{"formula": "bridgmanite (magnesium metasilicate)", "sg": "Pnma", "xc": "DFT-r2SCAN", "G [GPa]": 177, "Young's modulus of elasticity [GPa]": 432, "measured": "shear modulus = 184 GPa (perovskite, isotropic aggregate value); MgSiO3 (phase not stated): Young's modulus = 90 GPa (ceramic)"}
{"formula": "sanmartinite (zinc tungsten oxide)", "xc": "DFT-r2SCAN", "G [GPa]": 55, "Young's modulus of elasticity [GPa]": 149}
{"formula": "ScCu4In", "sg": "F-43m", "xc": "DFT-r2SCAN", "G [GPa]": 67, "Young's modulus of elasticity [GPa]": 172}
{"formula": "orthorhombic Co₈GeSi₂", "sg": "Immm", "xc": "DFT-r2SCAN", "G [GPa]": 70, "Young's modulus of elasticity [GPa]": 188}
{"formula": "CuB4O7", "sg": "Cmcm", "xc": "r²SCAN+U", "G [GPa]": 144, "Young's modulus of elasticity [GPa]": 356}
{"formula": "monoclinic Cs₇Ni₄F₁₅", "sg": "P2₁/c", "xc": "r²SCAN+U", "G [GPa]": 18, "Young's modulus of elasticity [GPa]": 46}
{"formula": "Y2O2Te", "sg": "P-3m1", "xc": "DFT-r2SCAN", "G [GPa]": 61.7, "Young's modulus of elasticity [GPa]": 154}
{"formula": "Y3Ni3Ga8", "sg": "Immm", "xc": "DFT-r2SCAN", "G [GPa]": 69, "Young's modulus of elasticity [GPa]": 168}
{"formula": "orthorhombic HfPdAl", "sg": "Amm2", "xc": "DFT-r2SCAN", "G [GPa]": 85, "Young's modulus of elasticity [GPa]": 216}
{"formula": "hexagonal Ti₂In₂N", "sg": "P6₃/mmc", "xc": "DFT-r2SCAN", "G [GPa]": 59, "Young's modulus of elasticity [GPa]": 152}
{"formula": "trigonal SrCd₂Cl₆", "sg": "P3̄1m", "xc": "r²SCAN+rVV10", "G [GPa]": 12, "Young's modulus of elasticity [GPa]": 33}
{"formula": "tetragonal TiGeSb", "sg": "P4/nmm", "xc": "DFT-r2SCAN", "G [GPa]": 86, "Young's modulus of elasticity [GPa]": 203}
{"formula": "tetragonal CdSnSb₂", "sg": "I4̄2d", "xc": "r²SCAN+rVV10", "G [GPa]": 20, "Young's modulus of elasticity [GPa]": 52}
{"formula": "ScAuSi", "sg": "P-6m2", "xc": "DFT-r2SCAN", "G [GPa]": 74, "Young's modulus of elasticity [GPa]": 185}
{"formula": "orthorhombic SiS2", "sg": "Ibam", "xc": "r²SCAN+rVV10", "G [GPa]": 8, "Young's modulus of elasticity [GPa]": 21}
{"formula": "rhombohedral K₆Na₂MnMo₆O₂₄·12H₂O", "sg": "R3̄m", "xc": "r²SCAN+U+rVV10", "G [GPa]": 12, "Young's modulus of elasticity [GPa]": 32}
{"formula": "cubic FeCo₇", "sg": "Im3̄m", "xc": "DFT-r2SCAN", "G [GPa]": 105, "Young's modulus of elasticity [GPa]": 269}
{"formula": "cubic AgCr₂S₄", "sg": "Fd3̄m", "xc": "DFT-r2SCAN", "G [GPa]": 23, "Young's modulus of elasticity [GPa]": 63}
{"formula": "ScHf2N3", "sg": "P-3m1", "xc": "DFT-r2SCAN", "G [GPa]": 183, "Young's modulus of elasticity [GPa]": 443}
{"formula": "CaTi2SnO6", "sg": "Pmm2", "xc": "DFT-r2SCAN", "G [GPa]": 48.5, "Young's modulus of elasticity [GPa]": 120}
{"formula": "chalcopyrite silver aluminum diselenide", "sg": "I4̄2d", "xc": "DFT-r2SCAN", "G [GPa]": 17.6, "Young's modulus of elasticity [GPa]": 48.1}
{"formula": "tetragonal Ba₄OF₆", "sg": "P4̄2m", "xc": "DFT-r2SCAN", "G [GPa]": 22, "Young's modulus of elasticity [GPa]": 57}
{"formula": "orthorhombic CrWO₄", "sg": "Cmmm", "xc": "DFT-r2SCAN", "G [GPa]": 118, "Young's modulus of elasticity [GPa]": 304}
{"formula": "tetragonal Rb₂CaCl₄", "sg": "I4/mmm", "xc": "r²SCAN+rVV10", "G [GPa]": 10, "Young's modulus of elasticity [GPa]": 26}
{"formula": "M23C6-type Mo₂Cr₂₁C₆", "case": "treated as non-magnetic", "xc": "DFT-r2SCAN", "G [GPa]": 144, "Young's modulus of elasticity [GPa]": 375}
{"formula": "orthorhombic Ca₃AlAs₃", "sg": "Pnma", "xc": "DFT-r2SCAN", "G [GPa]": 33, "Young's modulus of elasticity [GPa]": 81}
{"formula": "Ti2TaSi2", "sg": "P4/mbm", "xc": "DFT-r2SCAN", "G [GPa]": 117, "Young's modulus of elasticity [GPa]": 287}
{"formula": "rhombohedral dichromium trisulfide", "sg": "R3̄", "xc": "DFT-r2SCAN", "G [GPa]": 56, "Young's modulus of elasticity [GPa]": 133}
{"formula": "cubic Gd₃InO₆", "sg": "Ia3̄", "xc": "DFT-r2SCAN", "G [GPa]": 54, "Young's modulus of elasticity [GPa]": 144}
{"formula": "Cs2KMg2F7", "sg": "I4/mmm", "xc": "DFT-r2SCAN", "G [GPa]": 25, "Young's modulus of elasticity [GPa]": 63}
{"formula": "zinc blende cadmium(II) sulfide", "xc": "DFT-r2SCAN", "G [GPa]": 17, "Young's modulus of elasticity [GPa]": 47, "measured": "CdS (P63mc): shear modulus = 15 GPa; CdS (hexagonal, P63mc): Young's modulus = 42 GPa (polycrystal, 293 K)"}
{"formula": "cubic LiTl₂GaF₆", "sg": "Fm3̄m", "xc": "DFT-r2SCAN", "G [GPa]": 13, "Young's modulus of elasticity [GPa]": 37}